Calculated properties

When davemaoite (calcium metasilicate) in Pm-3m (under biaxial strain of +1.5% in the (110) plane) is calculated with HSE06, the computed smallest direct gap is 6.482 eV, the total energy per atom referenced to zero strain is 6.999 meV per atom and the average of the two in-plane principal stresses (tension taken as positive) is 8.019 GPa.
When Sc2Au2CuZnAl2 in P-4m2 is calculated with GGA-PBEsol, the density of states N(E) averaged over approximately EF ± 0.2 eV is 0.238 states/eV per atom, the Hill shear modulus is 35.39 GPa, the VRH Young's modulus is 96.67 GPa, the C11 is 188.0 GPa, the C12 is 60.16 GPa and the C13 is 112.0 GPa.